First-principles data

The reaction O-H* + Hf(MeCp)2Me2 → O-Hf(MeCp)2Me* + CH4 (Hf(MeCp)2Me2 = dimethylbis(methylcyclopentadienyl)hafnium) at a full inhibitor layer of (dimethylamino)trimethylsilane (bound by SiMe3(NMe2) + H* → SiC3H9* + C2H7N; 2.8 per nm²) on a-SiO₂ with a surface OH coverage of 4.1 per nm² (1.45 nm² cell, gas at 10 Pa) was studied in transition-state theory on HSE06-D3(BJ)//r2SCAN+rVV10 (remark: not checked against measurements; a spectator ligand has slipped on or left its metal; from a constrained structure, not a true saddle; one patch of a glass that a learned potential made; the slab has a lower form; with estimated vibrations), where its common logarithm of the net per-site reaction rate in s⁻¹ at 150 °C, competition from other reactions ignored equals -23.7, its common logarithm of the net per-site reaction rate in s⁻¹ at 250 °C, competition from other reactions ignored equals -19.6 and its common logarithm of the net per-site reaction rate in s⁻¹ at 350 °C, competition from other reactions ignored equals -16.8.

The reaction C4H12NOSi* + H2O → C4H13NOSi + OH* at a full inhibitor layer of bis(dimethylamino)dimethylsilane (bound by SiMe2(NMe2)2 + H* → SiC4H12N* + C2H7N; 2.0 per nm²) on a-TiO₂ with a surface OH coverage of 4.1 per nm² (1.46 nm² cell, gas at 10 Pa) was studied in transition-state theory on HSE06-D3(BJ)//r2SCAN+rVV10 (remark: r2SCAN+rVV10 missed its lab check on layers' densities and losses; a higher saddle may lie on the way; one patch of a glass that a learned potential made; the loss may only thin the layer), where its common logarithm of the net per-site reaction rate in s⁻¹ at 150 °C, competition from other reactions ignored equals -6.8, its common logarithm of the net per-site reaction rate in s⁻¹ at 250 °C, competition from other reactions ignored equals -5.5, its common logarithm of the net per-site reaction rate in s⁻¹ at 350 °C, competition from other reactions ignored equals -4.6 and its common logarithm of the net per-site reaction rate in s⁻¹ at 450 °C, competition from other reactions ignored equals -3.9.